Q: What does MACE-MPA-0 (machine-learned potential) give for BaSrCu3O5 (Amm2) (-3% biaxial strain in the (001) plane, other dimensions held) (remark: without LO-TO splitting)?
A: The highest-frequency Γ mode without LO–TO splitting is 566 cm-1.

Task: estimate the r2SCAN result for Y2S3 (P-3m1, No. 164) (remark: without LO-TO splitting).
Answer: highest-frequency Γ mode without LO–TO splitting 308 cm-1

Q: What does TPSS give for Al4In2P3Sb3 (P3m1, No. 156)?
A: The mh* (harmonic average over directions) is 0.226 m0.

Task: estimate the SCAN result for MgLa2ZrO6 (R-3) (on the lattice of MgLa2TiO6).
Answer: theoretical minimum direct band gap 5.079 eV

Q: What does PBEsol give for Pb2Mn2Y (I4/mmm, No. 139) (remark: not the ground state)?
A: The stiffness matrix element C13 is 59.55 GPa, the stiffness matrix element C33 is 115.6 GPa, the stiffness matrix element C44 is 33.62 GPa, the highest spin magnetic moment among all atomic sites is 2.676 μB and the Poisson's ratio νH in the Hill approximation is 0.356.

Task: estimate the MACE-MPA-0 (machine-learned potential) result for CdZn4Te5 (P3m1).
Answer: ΔHf -0.48 eV per atom

Q: What does LDA give for AgCu2 (Fd-3m, No. 227)?
A: The theoretical Eg is 0.00 eV.

Task: estimate the HSE06 result for Al3In3Sb2As4 (P3m1, No. 156) (-1% biaxial strain parallel to (11-20)).
Answer: theoretical minimum direct band gap 0.895 eV, elastic strain energy 2.144 meV/atom and average of the two in-plane principal stresses (tension taken as positive) -1.246 GPa

Q: What does r2SCAN give for ordered Ga0.25Al0.75N (Amm2, No. 38) (-0.5% biaxial strain parallel to (001))?
A: The elastic strain energy is 0.550 meV/atom and the average of the two in-plane principal stresses (tension taken as positive) is -1.501 GPa.

Q: What does r2SCAN give for InSc2LaN (P4/mmm, No. 123)?
A: The calculated density is 5.608 g/cc, the average nearest-neighbor distance ⟨dNN⟩ is 2.530 Å, the unit-cell edge length a is 4.595 Å, the length of lattice vector c is 5.015 Å and the average La-site bond length (2 nearest neighbors) is 2.507 Å.

Task: estimate the LDA result for Ti3MgC (Pm-3m, No. 221).
Answer: Poisson's ratio νH in the Hill approximation 0.211, isotropic aggregate VP 8.428 km s⁻¹, transverse elastic wave velocity in the polycrystal 5.099 km s⁻¹ and Debye temperature from elastic constants 686.1 K

Q: What does B3LYP give for Al3PAs2 (Imm2, No. 44) (+3% biaxial strain parallel to (001))?
A: The theoretical minimum direct band gap is 3.027 eV.

Q: What does r2SCAN give for CaS3 (Aea2, No. 41) (remark: without LO-TO splitting)?
A: The highest-frequency Γ mode without LO–TO splitting is 495 cm-1.

Q: What does PBEsol give for CuSrBaAs2 (Cmc21, No. 36)?
A: The min. optical phonon freq. at Γ (imag. as negative) is 52.60 cm-1.

Q: What does TASK give for AlRhZrMg (F-43m, No. 216)?
A: The mh* (harmonic average over directions) is 0.784 m0.

Q: What does r2SCAN give for ordered In0.25Ga0.75Sb0.25As0.75 (Pm, No. 6)?
A: The theoretical Eg is 0.27 eV.

Q: What does r2SCAN give for MoSnS3Se (C2/m)?
A: The DOS within ~0.4 eV of EF is 0.486 states/eV per atom.

Task: estimate the HSE06 result for InNbO4 (P2/c).
Answer: min. optical phonon freq. at Γ (imag. as negative) 119.0 cm-1

Task: estimate the PET-OMAD-S (machine-learned potential) result for NaSr2LaSe4 (P2/m) (-1.5% biaxial strain in the (001) plane, other dimensions held).
Answer: elastic strain energy 3.952 meV/atom and average of the two in-plane principal stresses (tension taken as positive) -1.525 GPa

Task: estimate the HSE06 result for NaHf2N3 (P-3m1).
Answer: unit-cell edge length a 3.240 Å, length of lattice vector c 8.334 Å, calculated density 9.252 g/cc, average nearest-neighbor distance ⟨dNN⟩ 2.225 Å, minimum distance from Na to its nearest neighbors 2.581 Å and longest Na bond length in the first coordination shell 2.581 Å

Q: What does PBEsol give for Co3TiScLu (C2/m, No. 12)?
A: The average distance from Sc to its 14 nearest neighbors is 2.870 Å and the average distance from Lu to its 14 nearest neighbors is 2.877 Å.

Task: estimate the LDA result for VSiSb (P4/nmm) (on the lattice of NbSiSb).
Answer: DOS within ~0.2 eV of EF 0.352 states/eV per atom

Q: What does PBEsol give for MoTiCN (Pmm2, No. 25)?
A: The average volume per atom is 10.0 Å3/atom.

Q: What does PBEsol give for ZnCuRhY (F-43m, No. 216) (remark: without LO-TO splitting)?
A: The highest-frequency Γ mode without LO–TO splitting is 197 cm-1.